DFT results

When the band of the C-H stretch of CH3 bonded to two Si (the 2nd highest in wavenumber of 3 such; one mode per cell) at the reacting site after the step SiMe3(NMe2) → SiMe3* + NMe2* on bare beta-Si3N4 (0001) (1.5 nm² cell) is calculated with DFT-PBEsol (remark: such values missed their lab check in r2SCAN+rVV10; the product may have lower forms), the band position (harmonic approximation) is 2887 cm⁻¹.
When Si/Ce-codoped ZrO2 in the antipolar Pbca phase, 3.12 cation% Si and 3.12 cation% Ce (stress-free, one quasi-random Zr30SiCeO64 cell) is calculated with DFT (r2SCAN) (remark: not checked against measurements), the E − E_Pca2_1 is 6.8 meV per formula unit.